## Fe (iron), thin film exposing the (110) face, approx. thickness 8 Å, Ni instead of the outermost Fe
GGA-PBE results
net spin moment: 1.6 μB/atom

## Fe3CoPtNi in Amm2, (010) surface, 7.4 Å film
GGA-PBE results
net spin moment: 1.9 μB/atom

## MnNb, thin film exposing the (010) face, ~11 Å slab cut parallel to the {110} planes of the cubic parent structure
GGA-PBEsol results
net spin moment: 0.4 μB/atom

## L12 MnZn3 in Pm-3m, (111) surface, 8.8 Å film
optB86b-vdW results
remark: not the ground state
net spin moment: 0.9 μB/atom

## TiVO4 in P-421m
GGA-PBEsol results
net spin moment: 0.2 μB/atom

## As₂CaCo₂, thin film exposing the (101) face, ~11 Å thick, indexed on the ordered crystal's axes, outermost As replaced by Sb
rVV10 results
net spin moment: 0.0 μB/atom

## Mn₂NiPt in Cmmm, #65
GGA-PBEsol results
net spin moment: 2.1 μB/atom

## Fe₃Ge, thin film exposing the (111) face, thickness ≈ 8 Å
GGA-PBEsol results
net spin moment: 1.7 μB/atom